DFT results

At the HSE06 level, orthorhombic Al<sub>2</sub>Tc<sub>3</sub>MoB<sub>4</sub> [No. 38] shows a maximum magnetic moment on an individual atom of 0.16 Bohr magnetons and a J<sub>s</sub> of 0.03 T.

At the r²SCAN level, orthorhombic LiN [No. 71] shows a formation energy from the elements of -0.34 eV atom⁻¹.

At the HSE06 level, SiSe2 [R3] shows a calculated direct band gap of 3.50 eV.

At the r²SCAN level, CsNbF6 [R-3] shows a crystallographic density D<sub>x</sub> of 3.90 g/cm3, a ΔE vs. competing phases of -39 meV per atom and a cohesive energy per atom of 4.98 eV atom⁻¹.